{"compound": "monoclinic Ca5Bi2Se2", "space_group": "#12", "method": "DFT-HSE06", "theoretical band gap [eV]": 0.41}